Computed values

| Compound | Symmetry | Theory | Remark | 11 component of the elastic stiffness tensor in Voigt notation [GPa] | 12 component of the elastic stiffness tensor in Voigt notation [GPa] | 13 component of the elastic stiffness tensor in Voigt notation [GPa] | 22 component of the elastic stiffness tensor in Voigt notation [GPa] | 23 component of the elastic stiffness tensor in Voigt notation [GPa] | 33 component of the elastic stiffness tensor in Voigt notation [GPa] |
|---|---|---|---|---|---|---|---|---|---|
| SrRhO2 | Cmcm, #63 | DFT-r2SCAN | elastically unstable | 170 | 57.5 | 21.7 | 164 | 51.1 | 226 |